Computed values

[HSE06+D3(BJ)] TaPtSe3Te [Cm], -3.6% biaxial strain in the (100) plane, other dimensions held: N(E) within ~0.2 eV of E_F = 0.398 states/eV per atom, E_strained − E_unstrained = 34.33 meV atom⁻¹, average in-plane stress (tensile positive) = -7.582 GPa